Computed values

crystal & space group & functional & one-dimensional root-mean-square displacement of gold at 298 K from r2SCAN [Å] \\
\hline
Sc2Au & Pnma & r²SCAN, harmonic & 0.091 \\